Computed values

We ran r²SCAN on Hf₃Pt₂Ge₃ in #63 and found that its formation energy per atom is -0.84 eV atom⁻¹. We ran r²SCAN on Nb₂CBi₂ in #164 and found that its formation energy per atom is -0.32 eV atom⁻¹. We ran r²SCAN+rVV10 on RaCa₂Bi₂ in #36 and found that its cell volume per atom is 38.5 Å³ per atom. When Ba2ScOsO6 in Fm-3m is calculated with GGA-PBE, the mass density is 7.29 g/cm3, the energy relative to competing phases is -67 meV atom⁻¹, the cohesive energy is 6.01 eV atom⁻¹ and the density of states at the Fermi level is 0.09 per eV per atom.